Computed values

Within r2SCAN + one-dimensional multiphonon theory with HSE06 coupling, the point defect Br_O in monoclinic hafnia (O site type: 3 × Hf at mean 2.08 Å, spin polarization 0 μB at q = +3 and 1 μB at q = +2) (remark: it has rearranged away from the named sites; one charge is never the lowest (negative U); the host also self-traps holes; the repulsion is overstated; such values missed their lab check badly, and real capture can be far faster) is found to have a direct non-radiative multiphonon capture cross-section for holes at 300 K, defect initially in charge state +2 of 1e-24 cm². Within HISS + one-dimensional multiphonon theory with HSE06 coupling, the (V_N–Sc_Ga) defect complex in α-gallium(III) nitride (total magnetic moment 1 μB for q = +2 and 0 μB for q = +1) (remark: such values missed their lab check badly, and real capture can be far faster) is found to have a direct non-radiative multiphonon capture cross-section for holes at 300 K, defect initially in charge state +1 of 8.7e-17 cm². B on Si's site in 4H-SiC (space group P63mc) (on the hexagonal site of Si, net spin 1 μB at charge 0 and 0 μB at charge -1) was studied in DD-r2SCAN + one-dimensional multiphonon theory with HSE06 coupling (remark: from an extrapolated curve; near or past the s-wave limit, so it only shows fast capture; such values missed their lab check badly, and real capture can be far faster), where its direct non-radiative multiphonon capture cross-section for holes at 300 K, defect initially in charge state -1 equals 2.4e-12 cm². The (Hᵢ–Fᵢ) defect complex in IGZO (InGaZnO₄) (space group P2/m) (cation-ordered cell, M = 2 μB at charge +2, M = 1 μB at charge +1) was studied in HISS + one-dimensional multiphonon theory with HSE06 coupling (remark: the same atoms are lower as another defect; such values missed their lab check badly, and real capture can be far faster), where its direct non-radiative multiphonon capture cross-section for holes at 300 K, defect initially in charge state +1 equals 3.6e-20 cm². The point defect Asᵢ in diamond cubic silicon (space group Fd3̄m) (total magnetic moment 0 μB for q = +1 and 1 μB for q = 0) was studied in HSE06 + one-dimensional multiphonon theory (remark: one vibration describes it poorly; such values missed their lab check badly, and real capture can be far faster), where its direct non-radiative multiphonon capture cross-section for holes at 300 K, defect initially in charge state 0 equals 7.2e-16 cm², its direct non-radiative multiphonon capture cross-section for holes at 150 K, defect initially in charge state 0 equals 3.9e-16 cm², its direct non-radiative multiphonon capture cross-section for holes at 450 K, defect initially in charge state 0 equals 8.7e-16 cm², its hole capture coefficient C_p at 300 K by direct multiphonon capture, initial charge state 0 equals 1.1e-08 cm³/s and its apparent activation energy E_σ for hole capture at charge 0, from the cross-section near 300 K equals 0.02 eV. Within HISS + one-dimensional multiphonon theory with HSE06 coupling, Sn on Si's site in beta-Si3N4 (space group P63/m) (net spin 1 μB at charge -1 and 0 μB at charge -2) (remark: one charge is never the lowest (negative U); it has rearranged away from the named sites; one vibration describes it poorly; depends on where the coupling is taken; such values missed their lab check badly, and real capture can be far faster) is found to have a direct multiphonon electron capture cross-section at 300 K, charge state -1 of 1.3e-17 cm².